* Mg2Hg8S2Te7Se (Pm): PET-MAD-S 1.6 (machine-learned potential) polycrystalline shear modulus in the Voigt-Reuss-Hill approximation 12.28 GPa, VRH Young's modulus 33.44 GPa, maximum zone-centre phonon frequency ω_max of the modelled cell 273.6 cm^-1, ΔE_mix vs. R3m MgHg4SSe4 and R3m MgHg4STe4 -8.785 meV per atom, isotropic Poisson ratio (VRH) 0.361, longitudinal wave speed cL in a polycrystal 2.869 km s⁻¹